DFT results

t-Hf0.5Zr0.5O2 (space group P42/nmc) with 6.25% Sc on cation sites, 1.56% compensating V_O and 1.56% uncompensated V_O, each per O site (stress-free, one quasi-random Hf15Zr15Sc2O62 cell) was studied in DFT (PBEsol) (remark: the same calculation in r2SCAN+rVV10 missed its lab check; the tetragonal cell is distorted, and is tetragonal only on average; linear only in small fields), where its average clamped static dielectric constant equals 44.3, its lowest principal low-frequency permittivity at constant strain, electronic plus ionic equals 21.2, its intermediate principal low-frequency dielectric constant at constant strain, ionic plus electronic equals 48.2 and its maximum principal static dielectric constant, strain-clamped equals 63.4. Within hybrid DFT (HSE06), polar orthorhombic (Pca21) HfO2 with Y on 6.25% of the cation sites and Nb on 6.25% of the cation sites (stress-free, one quasi-random Hf28Y2Nb2O64 cell) is found to have an average clamped static dielectric constant of 22.2, a static dielectric constant along the long a axis at fixed strain of 19.4, a strain-clamped static dielectric constant εbb of 24.2 and an ε33^S (static, polar axis c) of 22.9. Within DFT (PBEsol), a rutile TiO2 supercell (8 formula units) with 2 In and 1 Mo substituting for Ti atoms (lowest arrangement found, stress-free, space group Imm2, the ideal rutile cell's axes a ≤ b, single domain at 0 K and fixed strain) (remark: the same calculation in r2SCAN+rVV10 missed its lab check; the cell is polar, so this may be a frozen ferroelectric's response; undoped rutile TiO2 comes out much too soft) is found to have a ⟨εs⟩ of 71.1, a static relative permittivity along the a axis of 78.8, an εb(0) of 78.8 and a c-axis static dielectric constant of 55.7. perovskite CaTiO3 with 1 Mg for Ti and 2 Ta for Ti in 8 formula units (lowest arrangement found, stress-free, space group P1, pseudocubic axes a ≤ b ≤ c, single domain at 0 K and fixed strain) was studied in DFT (PBEsol) (remark: the same calculation in r2SCAN+rVV10 missed its lab check; the cell is polar, so this may be a frozen ferroelectric's response; r2SCAN+rVV10 overestimates undoped CaTiO3's permittivity), where its ⟨εs⟩ equals 119, its static relative permittivity along the a axis equals 138, its εb(0) equals 159 and its c-axis static dielectric constant equals 59.3. Within DFT (r2SCAN), tetragonal P42/nmc ZrO2 with Mg substituting 6.25% of the cation sites and charge-compensating vacancies on 3.12% of the O sites (clamped to the polar phase's (001) plane at 0% biaxial strain, in its own lowest orientation, one quasi-random Zr30Mg2O62 cell) (remark: the same calculation in r2SCAN+rVV10 missed its lab check; the tetragonal cell is distorted, and is tetragonal only on average) is found to have an average clamped static dielectric constant of 38.6, a static permittivity normal to the film at fixed strain, with its fourfold axis in the film's plane of 43.4, a lowest principal low-frequency permittivity at constant strain, electronic plus ionic of 20.4, an intermediate principal low-frequency dielectric constant at constant strain, ionic plus electronic of 43.4 and a maximum principal static dielectric constant, strain-clamped of 52.0. Pca2₁ HfO2 ((001) film at -2% biaxial strain) was studied in DFT-LDA (remark: not checked against measurements), where its average clamped static dielectric constant equals 19.8, its film k value (static, out-of-plane, fixed strain) equals 20.2, its one third of the trace of the optical dielectric tensor equals 5.17, its static dielectric constant along the long a axis at fixed strain equals 17.8, its strain-clamped static dielectric constant εbb equals 21.5 and its ε33^S (static, polar axis c) equals 20.2. Within r2SCAN+rVV10, Hf0.5Zr0.5O2 in the polar orthorhombic Pca2_1 structure doped with Si at 3.12% of cation sites and containing uncompensated O vacancies at 3.12% of O sites (stress-free, one quasi-random Zr16Hf15SiO62 cell) (remark: not checked against measurements) is found to have an average clamped static dielectric constant of 23.5, a one third of the trace of the optical dielectric tensor of 5.26, a static dielectric constant along the long a axis at fixed strain of 20.6, a strain-clamped static dielectric constant εbb of 24.5 and an ε33^S (static, polar axis c) of 25.5. RP-phase Sr2TiO4 with 2 Ba_Sr per 4 f.u. (lowest arrangement found, stress-free, space group Pmma, the ideal Ruddlesden-Popper cell's axes a ≤ b, single domain at 0 K and fixed strain) was studied in r2SCAN+rVV10 with PBEsol's Born charges and ε∞ (remark: this method missed its lab check), where its ⟨εs⟩ equals 78.0, its static relative permittivity along the a axis equals 107, its εb(0) equals 107 and its c-axis static dielectric constant equals 20.4. Within DFT (PBEsol), monoclinic (P21/c) ZrO2 with N on 3.12% of the anion sites and compensating vacancies on 1.56% of the O sites (clamped to the polar phase's (111) plane at 0% biaxial strain, in its own lowest orientation, Zr32O61N2 cell) (remark: not checked against measurements; the monoclinic phase is strongly distorted) is found to have an average clamped static dielectric constant of 26.7, a static out-of-plane κ at fixed strain, long axis ≈55° and twofold axis ≈55° from the film normal, normal within its acute angle of 25.2, a one third of the trace of the optical dielectric tensor of 5.41, a lowest principal low-frequency permittivity at constant strain, electronic plus ionic of 18.8, an intermediate principal low-frequency dielectric constant at constant strain, ionic plus electronic of 26.5 and a maximum principal static dielectric constant, strain-clamped of 34.9. t-phase (P42/nmc) ZrO2 containing 12.5 at.% La on a cation basis and compensating V_O on 3.12% of the O sites, with La successively filling adjacent cation planes parallel to (001) of the polar phase (stress-free, Zr28La4O62 cell) was studied in DFT-LDA (remark: the same calculation in r2SCAN+rVV10 missed its lab check; the tetragonal cell is distorted, and is tetragonal only on average), where its average clamped static dielectric constant equals 30.9, its lowest principal low-frequency permittivity at constant strain, electronic plus ionic equals 30.0, its intermediate principal low-frequency dielectric constant at constant strain, ionic plus electronic equals 30.2 and its maximum principal static dielectric constant, strain-clamped equals 32.6. Within DFT (r2SCAN), Nd-doped polar orthorhombic HfO2 (Pca2₁) with Nd on 6.25% of cation sites and charge-compensating vacancies on 1.56% of O sites ((001) film at -2% biaxial strain, one quasi-random Hf30Nd2O63 cell) (remark: not checked against measurements) is found to have an average clamped static dielectric constant of 20.9, a film k value (static, out-of-plane, fixed strain) of 22.9, a one third of the trace of the optical dielectric tensor of 4.70, a static dielectric constant along the long a axis at fixed strain of 18.4, a strain-clamped static dielectric constant εbb of 21.5 and an ε33^S (static, polar axis c) of 22.9. tetragonal (P42/nmc) ZrO2 with Ba on 3.12% of the cation sites and Ta on 6.25% of the cation sites (stress-free, one quasi-random Zr29Ta2BaO64 cell) was studied in DFT (PBEsol) (remark: the same calculation in r2SCAN+rVV10 missed its lab check; the tetragonal cell is distorted, and is tetragonal only on average), where its average clamped static dielectric constant equals 43.9, its lowest principal low-frequency permittivity at constant strain, electronic plus ionic equals 23.1, its intermediate principal low-frequency dielectric constant at constant strain, ionic plus electronic equals 51.2 and its maximum principal static dielectric constant, strain-clamped equals 57.4. Within r2SCAN+rVV10, Pca2₁ ZrO2 ((101) film at +3% biaxial strain) (remark: not checked against measurements) is found to have an average clamped static dielectric constant of 31.1, a film k value (static, out-of-plane, fixed strain) of 29.1, a one third of the trace of the optical dielectric tensor of 5.05, a static dielectric constant along the long a axis at fixed strain of 22.0, a strain-clamped static dielectric constant εbb of 34.5 and an ε33^S (static, polar axis c) of 36.9. N-doped rutile TiO2 with 1 N replacing O and 1 interstitial H per 8 formula units (lowest arrangement found, stress-free, space group Cm, the ideal rutile cell's axes a ≤ b, single domain at 0 K and fixed strain) was studied in r2SCAN+rVV10 with PBEsol's Born charges and ε∞ (remark: this method missed its lab check; a very soft mode makes the permittivity uncertain along one axis; undoped rutile TiO2 comes out much too soft), where its ⟨εs⟩ equals 207, its static relative permittivity along the a axis equals 145, its εb(0) equals 182 and its c-axis static dielectric constant equals 295. Within DFT (r2SCAN), lanthanum–scandium co-doped tetragonal HfO2 (P42/nmc), on 6.25% and 6.25% of cation sites respectively, with 3.12% of O sites vacant as compensation (stress-free, one quasi-random Hf28La2Sc2O62 cell) (remark: the same calculation in r2SCAN+rVV10 missed its lab check; the tetragonal cell is distorted, and is tetragonal only on average) is found to have an average clamped static dielectric constant of 36.1, a lowest principal low-frequency permittivity at constant strain, electronic plus ionic of 24.6, an intermediate principal low-frequency dielectric constant at constant strain, ionic plus electronic of 34.8 and a maximum principal static dielectric constant, strain-clamped of 48.9. Within DFT (PBEsol), Si-doped m-HfO2 (space group P21/c), 3.12 cat.% Si, with uncompensated O vacancies at 1.56% of O sites (stress-free, one quasi-random Hf31SiO63 cell) (remark: not checked against measurements) is found to have an average clamped static dielectric constant of 18.4, a one third of the trace of the optical dielectric tensor of 5.07, a lowest principal low-frequency permittivity at constant strain, electronic plus ionic of 15.0, an intermediate principal low-frequency dielectric constant at constant strain, ionic plus electronic of 18.7 and a maximum principal static dielectric constant, strain-clamped of 21.6. Within hybrid DFT (HSE06), tetragonal P42/nmc ZrO2 with Cd substituting 9.38% of the cation sites and charge-compensating vacancies on 4.69% of the O sites (stress-free, one quasi-random Zr29Cd3O61 cell) (remark: the same calculation in r2SCAN+rVV10 missed its lab check; the tetragonal cell is distorted, and is tetragonal only on average) is found to have an average clamped static dielectric constant of 31.7, a lowest principal low-frequency permittivity at constant strain, electronic plus ionic of 25.8, an intermediate principal low-frequency dielectric constant at constant strain, ionic plus electronic of 32.8 and a maximum principal static dielectric constant, strain-clamped of 36.4. tetragonal (P42/nmc) ZrO2 with Sc on 6.25% of the cation sites and F on 3.12% of the anion sites (stress-free, one quasi-random Zr30Sc2O62F2 cell) was studied in DFT (PBEsol) (remark: the same calculation in r2SCAN+rVV10 missed its lab check), where its average clamped static dielectric constant equals 52.3, its lowest principal low-frequency permittivity at constant strain, electronic plus ionic equals 19.9, its intermediate principal low-frequency dielectric constant at constant strain, ionic plus electronic equals 64.1 and its maximum principal static dielectric constant, strain-clamped equals 73.0. aluminum–scandium co-doped tetragonal HfO2 (P42/nmc), on 6.25% and 6.25% of cation sites respectively, with 3.12% of O sites vacant as compensation (stress-free, one quasi-random Hf28Al2Sc2O62 cell) was studied in DFT (PBEsol) (remark: the same calculation in r2SCAN+rVV10 missed its lab check; the tetragonal cell is distorted, and is tetragonal only on average), where its average clamped static dielectric constant equals 28.0, its lowest principal low-frequency permittivity at constant strain, electronic plus ionic equals 22.4, its intermediate principal low-frequency dielectric constant at constant strain, ionic plus electronic equals 28.4 and its maximum principal static dielectric constant, strain-clamped equals 33.3. Within hybrid DFT (HSE06), Y-doped polar orthorhombic Hf0.25Zr0.75O2 (Pca2₁) with Y on 12.5% of cation sites and charge-compensating vacancies on 3.12% of O sites (stress-free, one quasi-random Zr21Hf7Y4O62 cell) (remark: a more distorted form of the stress-free polar phase is lower) is found to have an average clamped static dielectric constant of 24.5, a static dielectric constant along the long a axis at fixed strain of 21.1, a strain-clamped static dielectric constant εbb of 24.0 and an ε33^S (static, polar axis c) of 28.3. a rutile-type TiO2–HfO2 superlattice with (110) interfaces (3 and 1 cation planes in turn, stress-free, space group Pm, the ideal rutile cell's axes a ≤ b, single domain at 0 K and fixed strain) was studied in DFT (PBEsol) (remark: the same calculation in r2SCAN+rVV10 missed its lab check; the rutile cell can't hold a distortion that may lower it; the cell is polar, so this may be a frozen ferroelectric's response; undoped rutile TiO2 comes out much too soft), where its ⟨εs⟩ equals 105, its static dielectric constant perpendicular to the layers equals 91.5, its static relative permittivity along the a axis equals 61.6, its εb(0) equals 61.6 and its c-axis static dielectric constant equals 192. Within hybrid DFT (HSE06), monoclinic (P21/c) HfO2 with In on 3.12% of the cation sites and Nb on 3.12% of the cation sites (stress-free, one quasi-random Hf30InNbO64 cell) is found to have an average clamped static dielectric constant of 17.4, a lowest principal low-frequency permittivity at constant strain, electronic plus ionic of 14.6, an intermediate principal low-frequency dielectric constant at constant strain, ionic plus electronic of 18.0 and a maximum principal static dielectric constant, strain-clamped of 19.8. Mg-doped polar orthorhombic HfO2 (Pca2₁) with Mg on 3.12% of cation sites and charge-compensating vacancies on 1.56% of O sites ((001) film at +2% biaxial strain, one quasi-random Hf31MgO63 cell) was studied in DFT (r2SCAN) (remark: not checked against measurements), where its average clamped static dielectric constant equals 24.0, its film k value (static, out-of-plane, fixed strain) equals 24.8, its one third of the trace of the optical dielectric tensor equals 4.61, its static dielectric constant along the long a axis at fixed strain equals 20.0, its strain-clamped static dielectric constant εbb equals 27.2 and its ε33^S (static, polar axis c) equals 24.8. tetragonal P42/nmc Hf0.5Zr0.5O2 with Y substituting 6.25% of the cation sites and charge-compensating vacancies on 1.56% of the O sites (clamped to the polar phase's (111) plane at -3% biaxial strain, in its own lowest orientation, one quasi-random Hf15Zr15Y2O63 cell) was studied in DFT-LDA (remark: the same calculation in r2SCAN+rVV10 missed its lab check; the tetragonal cell is distorted, and is tetragonal only on average), where its average clamped static dielectric constant equals 29.6, its static permittivity normal to the film at fixed strain, with its fourfold axis at about 55° to the film's normal equals 31.8, its lowest principal low-frequency permittivity at constant strain, electronic plus ionic equals 19.7, its intermediate principal low-frequency dielectric constant at constant strain, ionic plus electronic equals 32.4 and its maximum principal static dielectric constant, strain-clamped equals 36.6. an anatase cell of 16 TiO2 units with 1 Sc and 1 Ta occupying Ti positions (lowest arrangement found, stress-free, space group Pmm2, the ideal anatase cell's axes a ≤ b, single domain at 0 K and fixed strain) was studied in r2SCAN+rVV10 with PBEsol's Born charges and ε∞ (remark: this method missed its lab check), where its ⟨εs⟩ equals 52.3, its static relative permittivity along the a axis equals 71.4, its εb(0) equals 60.7 and its c-axis static dielectric constant equals 24.8. Within DFT (PBEsol), a superlattice of alternating (110) layers of rock-salt SrO and BaO (2 and 2 cation planes in turn, stress-free, space group Pmmn, pseudocubic axes a ≤ b, single domain at 0 K and fixed strain) (remark: not checked against measurements) is found to have a ⟨εs⟩ of 43.3, a static dielectric constant perpendicular to the layers of 35.3, a static relative permittivity along the a axis of 44.0, an εb(0) of 44.0 and a c-axis static dielectric constant of 41.8. Within DFT-LDA, CaTiO3 (perovskite, 8 f.u.) with Ga-for-Ti substitution (×1) and interstitial H (×1) (lowest arrangement found, stress-free, space group P1, pseudocubic axes a ≤ b ≤ c, single domain at 0 K and fixed strain) (remark: the same calculation in r2SCAN+rVV10 missed its lab check; the cell is polar, so this may be a frozen ferroelectric's response; r2SCAN+rVV10 overestimates undoped CaTiO3's permittivity) is found to have a ⟨εs⟩ of 103, a static relative permittivity along the a axis of 74.1, an εb(0) of 102 and a c-axis static dielectric constant of 133. Within DFT-LDA, anatase TiO2 with 1 Al for Ti and 1 Sb for Ti in 8 formula units (lowest arrangement found, stress-free, space group P-42m, the ideal anatase cell's axes a ≤ b, single domain at 0 K and fixed strain) (remark: the same calculation in r2SCAN+rVV10 missed its lab check) is found to have a ⟨εs⟩ of 29.2, a static relative permittivity along the a axis of 34.8, an εb(0) of 34.8 and a c-axis static dielectric constant of 17.9. Within hybrid DFT (HSE06), tetragonal (P42/nmc) ZrO2 with Ba on 9.38% of the cation sites and compensating vacancies on 4.69% of the O sites (stress-free, one quasi-random Zr29Ba3O61 cell) (remark: the same calculation in r2SCAN+rVV10 missed its lab check; the tetragonal cell is distorted, and is tetragonal only on average) is found to have an average clamped static dielectric constant of 30.3, a lowest principal low-frequency permittivity at constant strain, electronic plus ionic of 26.0, an intermediate principal low-frequency dielectric constant at constant strain, ionic plus electronic of 31.0 and a maximum principal static dielectric constant, strain-clamped of 34.0. La/Ta co-substituted HfO2 (monoclinic, P21/c) with cation fractions of 12.5% and 12.5%, respectively (stress-free, one quasi-random Hf24La4Ta4O64 cell) was studied in DFT-LDA, where its average clamped static dielectric constant equals 20.0, its lowest principal low-frequency permittivity at constant strain, electronic plus ionic equals 15.9, its intermediate principal low-frequency dielectric constant at constant strain, ionic plus electronic equals 20.9 and its maximum principal static dielectric constant, strain-clamped equals 23.2. Si-doped m-HfO2 (P21/c), 9.38 cat% Si (stress-free, one quasi-random Hf29Si3O64 cell) was studied in r2SCAN+rVV10 (remark: the monoclinic phase is strongly distorted), where its average clamped static dielectric constant equals 18.4, its lowest principal low-frequency permittivity at constant strain, electronic plus ionic equals 15.3, its intermediate principal low-frequency dielectric constant at constant strain, ionic plus electronic equals 18.5 and its maximum principal static dielectric constant, strain-clamped equals 21.2. tetragonal P42/nmc Hf0.5Zr0.5O2 with Cd substituting 6.25% of the cation sites and charge-compensating vacancies on 3.12% of the O sites (stress-free, one quasi-random Hf15Zr15Cd2O62 cell) was studied in DFT (PBEsol) (remark: the same calculation in r2SCAN+rVV10 missed its lab check; the tetragonal cell is distorted, and is tetragonal only on average), where its average clamped static dielectric constant equals 32.3, its lowest principal low-frequency permittivity at constant strain, electronic plus ionic equals 25.9, its intermediate principal low-frequency dielectric constant at constant strain, ionic plus electronic equals 32.0 and its maximum principal static dielectric constant, strain-clamped equals 38.9.